We ran LAK ΔSCF on r²SCAN geometries on a Mo atom (bonded to 1 H at 1.85 Å and 10 Mo at 2.60 to 3.18 Å; bonded to the added H; in the electrode's outer plane) at H on O's site (1.8 Å into the monoclinic HfO2(010) from the electrode's outer plane) in a stack of Mo(110)/m-HfO2(010)/Mo(110) stack with 5.6 extra O atoms per nm² (remark: atoms' shifts narrowly missed their lab check; one small model of the interface) and found that its core-level Mo 3d binding-energy shift (relative to the same atom without the defect) is -0.24 eV. When a Mo atom (bonded to 1 O at 2.19 Å, 9 Mo at 2.61 to 3.12 Å and 1 Y at 3.46 Å; bonded to the added Y; in the electrode's outer plane) at Y on Al's site (2.4 Å into the amorphous Al2O3 from the electrode's outer plane) in a stack of amorphous Al2O3 layer between (110)-oriented molybdenum electrodes with an additional 6.2 oxygen atoms per square nanometre is calculated with r²SCAN ΔSCF (remark: atoms' shifts narrowly missed their lab check; one small model of the interface; the stack has a lower, rebuilt form), the core-level Mo 3d binding-energy shift (relative to the same atom without the defect) is -0.11 eV.